Simulation summary

Within GLLB-SC, MgZnCd2Se4 [Pm] (1 + 1 superlattice) is found to have a hole eff. mass (directional harmonic avg.) of 0.395 m0.
BiSbSe3 [Cc] was studied in PBE, where its hole eff. mass (directional harmonic avg.) equals 0.682 m0.